First-principles data

We ran PBEsol on HSE06 geometries on tin replacing aluminum (Sn(Al)) in α-alumina (space group R-3c) (charge 0, spin 1/2, about C3 symmetry, nucleus: Al with 6 O at 1.85 to 2.01 Å, 4.94 Å from the atom with the most spin, mean of 3 alike) (remark: this charge is never the stable one) and found that its ²⁷Al CQ is 2.55 MHz and its N↑ − N↓ in the atom's Voronoi cell is 0.001 electrons.
When As on Al's site in wurtzite AlN (space group P63mc) (charge -1, spin 1/2, about Cs symmetry, nucleus: Al with 4 N at 1.89 to 1.90 Å, 2.81 Å from the atom with the most spin, mean of 2 alike) is calculated with PBEsol on HSE06 geometries (remark: this charge is never the stable one), the ²⁷Al CQ is -1.68 MHz and the N↑ − N↓ in the atom's Voronoi cell is 0.042 electrons.